{"formula": "Ni4CuSn5", "sg": "P4/m", "xc": "SevenNet-0 (machine-learned potential)", "volume [Å3/atom]": 17.0}
{"formula": "Zn2In2O5", "case": "isolated sheet, lattice parameters set to Cd2In2O5 values", "xc": "PBE", "valence band maximum below the vacuum level [eV]": 7.54}
{"formula": "W3MoS7Te", "case": "sheet, -1.2% biaxial strain in its plane", "xc": "PBE", "remark": "doubtful", "valence band maximum below the vacuum level [eV]": 5.20}
{"formula": "Zr2FeBiTe2", "sg": "P-4m2", "xc": "PW91", "magnetic moment [μ_B/atom]": 0.33}